Calculated properties

AgCa2Ge in No. 38
functional: PET-OMat-S (machine-learned potential)
volume: 25.9 A^3/atom

SnPbCsI5 in No. 69, +1% [010] uniaxial strain
functional: PET-OMAD-S (machine-learned potential)
volume: 39.1 A^3/atom

CuCo in No. 194
functional: DFT (PBEsol)
volume: 10.8 A^3/atom

InCsI2 in No. 164
functional: DFT (PBEsol)
volume: 48.0 A^3/atom

ZrAl2BaO6 in No. 155
functional: DFT (PBE)
volume: 11.2 A^3/atom

Cd4SeS3 in Pm-3m
functional: DFT-LDA
volume: 20.1 A^3/atom

PdNi in R-3m
functional: DFT (PBE)
volume: 13.4 A^3/atom

Zn2SSe in P-4m2, +0.75% biaxial strain in the (110) plane
functional: DFT (PBE)
volume: 22.0 A^3/atom